{"formula": "MgLaCuP2", "sg": "P3m1", "xc": "mBEEF", "remark": "doubtful: it includes the strain energy of another functional's geometry", "formation energy [eV atom⁻¹]": -1.0}
{"formula": "Hf2NbVN4", "sg": "Cm", "xc": "HSE06 hybrid DFT", "remark": "doubtful: it includes the strain energy of another functional's geometry", "formation energy [eV atom⁻¹]": -1.5}
{"formula": "ScPdGa", "sg": "Pnma", "xc": "r2SCAN meta-GGA", "formation energy [eV atom⁻¹]": -0.9}
{"formula": "Ta2Mo4C5", "sg": "P1", "xc": "SOGGA", "remark": "doubtful: it includes the strain energy of another functional's geometry", "formation energy [eV atom⁻¹]": -0.3}
{"formula": "ordered LaSe0.75S1.25", "sg": "P1", "xc": "GGA-PBEsol", "formation energy [eV atom⁻¹]": -1.9}
{"formula": "Cu2B2S2TeSe", "sg": "C2", "xc": "SOGGA", "formation energy [eV atom⁻¹]": -0.2}
{"formula": "La2RhNiB2N2", "sg": "P-4m2", "xc": "MACE-MPA-0 (machine-learned potential)", "formation energy [eV atom⁻¹]": -1.1}
{"formula": "V2Al3", "sg": "C2/m", "xc": "PET-OMAD-S (machine-learned potential)", "formation energy [eV atom⁻¹]": -0.2}
{"formula": "K3ScH5F", "sg": "P1", "xc": "r2SCAN meta-GGA", "formation energy [eV atom⁻¹]": -0.9}
{"formula": "Co7Pt3", "sg": "C2/m", "xc": "GGA-PBEsol", "formation energy [eV atom⁻¹]": 0.0}
{"formula": "IrRh3", "sg": "Pmmm", "xc": "r²SCAN+SOC", "formation energy [eV atom⁻¹]": 0.0}
{"formula": "AlB2-type titanium diboride", "xc": "DFT-LDA", "remark": "doubtful: it includes the strain energy of another functional's geometry", "formation energy [eV atom⁻¹]": -1.2, "experimental value": "formation enthalpy -292.9 kJ/mol (298 K)"}